| compound | case | functional | remark | ΔBE(Zr 3d5/2) vs. the substrate peak [eV] |
|---|---|---|---|---|
| clean monoclinic ZrO2(-111) surface | surface Zr atom (bonded to 7 O, and to Cl of the adsorbate; 1.4 Å below the adsorbate-free surface's top heavy atom) beside the adsorbed product of the step HfCl3* → HfCl2* + Cl* (earlier: HfCl4 dissociates at its bond to Cl), areal coverage of 0.75 per square nanometer | HSE06 ΔSCF on r²SCAN+rVV10 geometries | its lab check passed, but had no case like this; the product may have lower forms; less sure for a transition metal in a compound | -0.02 |